Ni3Sn2Bi2 [Cm, no. 8] by MACE-MPA-0 (machine-learned potential) => average volume per atom 19.9 A^3/atom